Calculated properties

AgPaSe3 in C2/m / r²SCAN+rVV10 / Se 4p-band center vs. VBM (occupied states) -2.37 eV
RuPd3Pt4 in I4/mmm, No. 139 / r2SCAN / heat of formation 0.00 eV/atom
LuSn2 in Cmcm, No. 63 / r2SCAN / B0 66 GPa
Sc6FeSn2 in P-62m, No. 189 / r2SCAN / wavelength of the dip in reflectivity 400 nm / R at the reflectance dip 38 %
Fr3PaF8 in I4/mmm / HSE06 / theoretical Eg (direct) 6.73 eV / theoretical energy gap including spin-orbit interaction 6.35 eV / theoretical lowest direct energy gap with spin–orbit effects 6.37 eV
LaRuSi2 in P21/m / r2SCAN / heat of formation -0.88 eV/atom
SrYAuTe2S in Cmcm, No. 63 / r²SCAN+rVV10 / closest Au–S contact distance 2.56 Å / closest Au–Te contact distance 2.75 Å / closest Y–S contact distance 2.86 Å / closest Sr–S contact distance 3.05 Å
ordered W0.5Mo0.5Te2 in P-6m2, No. 187 / r²SCAN shifted to the HSE06 gap + spin-orbit coupling / refractive index in the long-wavelength limit 3.85 / high-frequency dielectric constant 14.8 / refractive index n (λ = 589 nm) 4.54 / zero-frequency electronic birefringence Δn(0) 0.796 / optical birefringence at 589 nm 0.920 / direct optical absorption onset E_onset at 1 μm⁻¹ 1.18 eV
Er6Zn23 in Fm-3m, No. 225 / r2SCAN / unscreened free-carrier plasma energy ħω_p 3.37 eV / lowest volume plasmon energy Ep 13.01 eV / plasmonic quality factor −ε1/ε2 at 633 nm 0.20 / total solar absorptance of an opaque surface 37 % / visible transmittance T_vis at a film thickness of 10 nm 18 % / avg. Im ε_inter for λ from 800 to 2500 nm 46
C7H11N3O3 in P-1, No. 2 / r²SCAN+rVV10 / electron density-of-states effective mass 5.6 mₑ / Nc at room temperature 3.4e+20 cm^-3 / energy separation to the next conduction band 0.10 eV / hole eff. mass 7.1 mₑ / valence band DOS mass 6.0 mₑ / valence band effective density of states Nv at room temperature 3.7e+20 cm^-3
KMn2O4 in P-1 / r²SCAN+U / mean atoms-in-molecules (AIM) charge on K 0.87 e / mean atoms-in-molecules (AIM) charge on Mn 1.89 e / mean atoms-in-molecules (AIM) charge on O -1.16 e
Na3LaCe2Se6 in C2/m, No. 12 / r²SCAN+rVV10 / heat of formation -1.97 eV/atom
KUVO6 in P21/c / r2SCAN / shear modulus 17.9 GPa / Young's modulus E 46.6 GPa / Poisson coefficient 0.30 / calculated density 4.69 g/cc / K 29.0 GPa / universal anisotropy index A^U 3.5
Ba3Pt4Ga4 in Cmcm, No. 63 / r2SCAN / orbital-resolved DOS at EF for Ba 5d (eV⁻¹ per Ba atom) 0.44 / orbital-resolved DOS at EF for Pt 5d (eV⁻¹ per Pt atom) 0.17 / orbital-resolved DOS at EF for Ga 4s (eV⁻¹ per Ga atom) 0.049 / orbital-resolved DOS at EF for Ga 4p (eV⁻¹ per Ga atom) 0.42
SrGa2P2 in P2/m / r2SCAN / B0 64 GPa
La4O3N in Cmmm, No. 65 / r2SCAN / ρλ figure of merit along the worst transport axis 13.5 ×10⁻¹⁶ Ω m²